DFT results

o-HfO$_{2}$ in Pca2$_{1}$, orthorhombic, C-on-O substitution complexed with a Zr-on-Hf substitution, charge +1, spin 1/2, on the O site with 4 Hf at a mean 2.18 Å, about C1 symmetry, nucleus: Hf with 6 O at 2.05 to 2.24 Å and 1 C at 2.36 Å, 2.36 Å from the atom with the most spin / DD-PBE0 on HSE06 geometries (remark: the electron may be partly the host's own) / N↑ − N↓ in the atom's Voronoi cell 0.054 electrons
c-BN, Cu-on-B substitution, charge 0, spin 1, about C2v symmetry, nucleus: Cu with 4 N at 1.79 to 1.82 Å, part of the defect and with the most spin / PBEsol on HSE06 geometries / N↑ − N↓ in the atom's Voronoi cell 0.679 electrons